First-principles data

Within HISS, a (100) slab of ZnTa2O6 in Imm2 (t_film = 8.4 Å) (remark: doubtful: it includes the strain energy of another functional's geometry) is found to have a surface energy per unit area of 1.22 J/m².
The (11-20) surface of FeCo2Ni in R3m (3.7 Å film) was studied in PET-OMat-S (machine-learned potential), where its surface energy per unit area equals 2.42 J/m².
Within optB88-vdW, a (311) slab of L12 Pt3Ag in Pm-3m (t_film = 7.1 Å) (remark: doubtful: it includes the strain energy of another functional's geometry) is found to have a surface energy per unit area of 1.95 J/m².
Within r2SCAN meta-GGA, a (100) slab of Cs2AgBiCl6 in I4/m (t_film = 7.5 Å) (remark: doubtful: it includes the strain energy of another functional's geometry) is found to have a surface energy per unit area of 0.26 J/m².